DFT results

rev-vdW-DF2 gives SiClF2 adspecies on the Si termination of TaSi2(10-12) a nearest-neighbour Si_ads–Ta_surf distance of 2.63 Å, a fluorine–silicon bond length in the adsorbate of 1.62 Å and a silicon–chlorine bond length in the adsorbate of 2.11 Å.